Simulation summary

We ran HSE06 on Pb5SSe3Te (I4mm) and found that its cell volume per atom is 30 Å^3/atom.
When tetragonal GeO2 (+3.6% [001]/[100] shear strain) is calculated with DSH, the calculated band gap is 5.1 eV. In experiments on unstrained GeO2 (rutile, P42/mnm), the band gap is 4.68 eV.
When ordered In0.75Al0.25As0.5Sb0.5 (#35) is calculated with WC, the calculated band gap is 0.0 eV.
When Pt1 Sb2 Zr6 (#189) is calculated with r2SCAN (remark: without LO-TO splitting), the highest optical phonon frequency at Γ is 223 cm⁻¹.
When AlN (Fm-3m) is calculated with r2SCAN, the Tr(κL)/3 at 300 K is 80.07 W/mK and the orientation-averaged phonon thermal conductivity at 300 K for isotopically pure material is 80.13 W/mK. When AlN (P63mc) is measured, the thermal conductivity is 285 W/(m K) (300 K).
We ran PBEsol on K2 O6 Os1 Sr1 (#225) and found that its ν (Hill average) is 0.322, its longitudinal acoustic velocity (polycrystalline average) is 5.090 km/s, its transverse acoustic velocity vT in polycrystalline form is 2.610 km/s and its elastic Debye temperature θD is 347.9 K.
We ran HSE06 on Cu1 In1 Te2 (#31) and found that its CBM effective mass is 0.06 m₀. Experiment gives Cu1 In1 Te2 (I-42d) an electron mass of 0.155 m_e (density-of-states, n-type, carrier concentration vs temperature).
We ran PBEsol on Ga1 La2 Rh1 (#38) and found that its ν (Hill average) is 0.416, its longitudinal acoustic velocity (polycrystalline average) is 3.336 km/s, its transverse acoustic velocity vT in polycrystalline form is 1.266 km/s and its elastic Debye temperature θD is 147.4 K.